Computed values

Compound	Functional	Remark	Result
a-Ge–Te–Se (5 at.% Ge, 82 at.% Te and 13 at.% Se)	r2SCAN+rVV10	a learned potential made the glass	mass per unit volume 5.519 g cm⁻³; Young's modulus (Y) 19.0 GPa; mean coordination number (MCN) 2.30; bond length (mean) 2.752 Å; formation energy 0.0884 eV/atom
a-AlSiBaGeO$_x$ (Al:Si:Ba:Ge = 29:28:22:21)	r2SCAN with HSE06's shift	a learned potential made the glass	theoretical Tauc gap 5.52 eV; real part of the refractive index at 633 nm 1.622
amorphous Hf54Zr33Al13 oxide	r2SCAN with HSE06's shift	a learned potential made the glass	theoretical Tauc gap 5.28 eV; real part of the refractive index at 633 nm 2.088
a-Si-B-O-N (cation ratio Si:B = 54:46, N/(N+O) = 0.39)	r2SCAN+rVV10	a learned potential made the glass	mass per unit volume 2.308 g cm⁻³; Young's modulus (Y) 93.1 GPa; average cation coordination 3.51; bond length (mean) 1.573 Å; formation energy -1.99 eV/atom
a-BiTeO$_x$ (Bi:Te = 55:45)	r2SCAN with HSE06's shift	a learned potential made the glass	theoretical Tauc gap 3.44 eV; real part of the refractive index at 633 nm 2.289
a-Ge–As–Se (30 at.% Ge, 25 at.% As and 45 at.% Se)	r2SCAN with HSE06's shift	a learned potential made the glass; this method failed a lab check: Tauc gap, between like materials	theoretical Tauc gap 1.28 eV
a-SiBLiO$_x$ (Si:B:Li = 54:35:11)	r2SCAN with HSE06's shift	a learned potential made the glass	theoretical Tauc gap 7.85 eV; real part of the refractive index at 633 nm 1.479
a-In-Zn-Sn-O (cation ratio In:Zn:Sn = 49:32:19)	r²SCAN	a learned potential made the glass	ε$_s$ 14.6